First-principles data

| crystal | space group | system | theory | remark | result |
|---|---|---|---|---|---|
| InGaZnO₄ (space group R3m) doped with 1.4×10²¹ cm⁻³ V on 11.1% of the Zn sites | - | crystal with separate Ga and Zn layers, neutral dopants in a periodic supercell, undoped r2SCAN lattice parameters, without SOC | LAK on r2SCAN geometries | not checked against measurements | shift on doping of the lowest level into which the valence band edge splits (majority spin) -0.188 eV; spectral weight of the lowest level into which the valence band edge splits (majority spin) 70 %; shift on doping of the second-lowest level into which the valence band edge splits (majority spin) 4.156 eV; spectral weight of the second-lowest level into which the valence band edge splits (majority spin) 13 % |
| OH-terminated α-Al₂O₃(0001) with 15.3 bridging OH nm⁻² | - | band of the bend of OH bonded to two Al (the highest in wavenumber of 3 such; one mode per cell) at the reacting site after the step O-SiMe3* + TiCl4 → O-TiCl3* + SiMe3Cl (earlier: SiMe3(NMe2) binds at O-H and loses NMe2 as HNMe2), 1.4 nm² supercell | GGA-PBEsol | such values missed their lab check in r2SCAN+rVV10; the product may have lower forms | harmonic wavenumber 947 cm-1 |
| gas-phase oxidative addition Rh(MeCp) + SiHCl3 → RhH(SiCl3)(MeCp) | - | - | ωB97M-V//ωB97X-D3(BJ) | this method missed its lab check on transition metals' reaction enthalpies; an atom bridges the metal and another atom in the product | reaction enthalpy at 298 K -211.2 kJ/mol; Gibbs energy of reaction at 100 °C and 1 bar -140.1 kJ/mol; Gibbs energy of reaction at 200 °C and 1 bar -120.2 kJ/mol; Gibbs energy of reaction at 300 °C and 1 bar -100.3 kJ/mol; Gibbs energy of reaction at 400 °C and 1 bar -80.6 kJ/mol |
| hydroxylated (101) surface of α-cristobalite SiO₂, 4.9 OH nm⁻², all single silanols | - | reaction O-H* + Ni(iPr-amd)2 → O-Ni(iPr-amd)* + HiPr-amd (first ligand exchange; iPr-amd = N,N'-diisopropylacetamidinato), surface cell area 1.63 nm² | rev-vdW-DF2//r2SCAN+rVV10 | not checked against measurements | adsorption energy before reaction (negative if bound) -1.91 eV; reaction energy (from the separated reactants to the separated products) -0.48 eV; reaction energy (from the separated reactants to the separated products, at the best site found) -0.47 eV |
| amorphous InGaZnO_x (In/Ga/Zn molar ratio 3/1/1) | - | In atom (bonded to 5 O; 3.46 Å from the defect) at interstitial H (charge -1; as H on metal; nearest metals In at 1.8 Å, In at 2.3 Å, In at 2.7 Å, In at 3.0 Å and Ga at 3.2 Å) | LAK on r2SCAN geometries | such values missed their lab check, which had only other elements; a learned potential made the glass; usually not the lowest form at this charge | quadrupole coupling C_Q of ¹¹⁵In -332 MHz |
| near-interface O vacancy complexed with 2 H atoms at o-Hf₀.₅Zr₀.₅O₂(100)/a-SiO₂ | - | distance from interface 1 into the amorphous SiO₂: 0.6 Å | HSE | one site in one model | net spin moment (charge state +1) 1 μB; largest Hirshfeld spin of one atom, on Zr (charge state +1) 0.37 μB |
| Ge (germanium) | - | Pd(Ge) defect, total spin moment of 1 μB in the -1 charge state and 0 μB in the -2 charge state | HISS | the spin is unsure; the carrier changes its orbital on the way; such barriers missed their lab check, and real ones can be far lower | classical capture barrier from the configuration-coordinate curves (electron capture at charge -1) 0.07 eV; Marcus capture barrier (electron capture at charge -1) 0.02 eV; Marcus capture barrier (hole capture at charge -2) 0.81 eV |
| amorphous gallium-zinc oxide (1:5 Ga:Zn) | - | O atom (bonded to 4 Zn; 3.11 Å from the defect) at an O vacancy holding two H (charge +2; as one H on metal and a hydroxyl; the missing O was bonded to 4 Zn; nearest metals Zn at 1.9 Å, Zn at 2.0 Å, Zn at 2.4 Å, Zn at 2.7 Å and Zn at 3.5 Å) | LAK on r2SCAN geometries | such values missed their lab check; a learned potential made the glass; the sign means little, as η is near 1 | quadrupole coupling C_Q of ¹⁷O 1.35 MHz |
| amorphous Al2O3 on bixbyite In2O3(001) | - | added Mg atom (bonded to 5 O at 2.10 to 2.22 Å and 1 H at 2.14 Å; 3.7 Å into the bixbyite In2O3 from the interface) at Mg on In's site with added H (charge 0; 3.8 Å into the bixbyite In2O3 from the interface) in a stack | PBEsol ΔSCF on HSE06 geometries | atoms' shifts narrowly missed their lab check; one small model of the interface | core-level Mg 2p binding energy (from the valence band maximum of bixbyite In2O3, calibrated to one measured line) 47.69 eV |
| SiH₃(NiPr₂) adsorbate on the Ti-terminated face of bare TiN(111) | - | non-dissociative adsorption, θ = 1.08 nm⁻² | vdW-DF2 | at best metastable, as a reacted form is lower in r2SCAN+rVV10 | shortest bond from adsorbate Si to surface Ti 2.58 Å |
| a 3-atom Zn cluster on bare GaAs(110) | - | lowest flat-lying form | r2SCAN+rVV10 | may include a change of the surface itself | shortest Zn-Zn distance within the cluster 2.50 Å; shortest distance to a surface As atom 2.45 Å; net Bader charge on the cluster 0.85 e; net Hirshfeld spin moment on the cluster 0.0 μB; adhesion energy against the free cluster frozen in this shape (positive if bound) 3.12 eV |
| rutile SnO2 | P42/mnm | Al on Sn's site next to N on O's site, charge -1, spin 1/2, about C2v symmetry, nucleus: O with 3 Sn at 2.05 to 2.07 Å, 3.22 Å from the atom with the most spin, mean of 2 alike | DD-PBE0 on HSE06 geometries | - | isotropic ¹⁷O hyperfine coupling a 2.55 MHz; axial ¹⁷O hyperfine coupling b (A∥ = a + 2b) 0.32 MHz; quadrupole coupling eQVzz/h of ¹⁷O 6.32 MHz; net spin on the atom (in its Voronoi cell) -0.003 electrons |
| amorphous Ga-Zn oxide (Ga:Zn = 5:1) | - | O atom (bonded to 2 Ga and 1 Zn; 3.08 Å from the defect) at interstitial H (charge -1; as H on metal; nearest metals Ga at 1.6 Å, Ga at 2.3 Å, Ga at 2.8 Å, Ga at 2.9 Å and Zn at 3.0 Å) | r²SCAN | not checked against measurements; a learned potential made the glass; usually not the lowest form at this charge; without the cell's charged background, about 0.2 eV higher per unit of positive charge; with the core hole its sign may differ | initial-state O 1s binding-energy shift (relative to its element's mean in the defect-free film) -0.17 eV; initial-state O 1s binding-energy shift (relative to the same atom without the defect) -0.11 eV |
| cubic MgZn₇Se₈ | F4̄3m | Re(Zn) defect, ordered-alloy cell, site 4b, Se coordination number 4, mean interatomic distance to these Se atoms 2.47 Å | HSE | - | lowest stable charge 0.00 e |
| the reaction N2H4* → 2 NH2* on Rh(111) precovered with 3.0 PF3 per nm² | - | 1.01 nm² cell | r2SCAN+rVV10//rev-vdW-DF2 | not checked against measurements; the slab's lower magnetic state isn't used | reaction energy (each species adsorbed separately) -1.30 eV |
| O₂(a) → 2 O(a) over Ru(101̄5) predosed with O to 8.9 atoms/nm² | - | 1.35 nm² surface supercell | harmonic transition-state theory on rev-vdW-DF2 | this method missed its lab check on clean surfaces' barriers; the layer rearranges into a higher form than its reference, and a lower one may exist; the search may have missed a lower arrangement of the layer | log10 of the backward rate constant in s⁻¹ (300 °C, per site at unit coverages) -9.0 |